With DFT (LDA), we obtain for a bilayer of BiTeI (Te-Bi-I from the bottom) on BiTeI (I-Bi-Te from the bottom) midway between AcB CbA and AcB AcB stacking (site letters run upward through the stack, cations lowercase and anions uppercase) (remark: not checked against measurements) an energy relative to AcB CbA stacking of 10.21 meV per unit cell and an interlayer spacing between the facing atomic planes of 3.080 Å.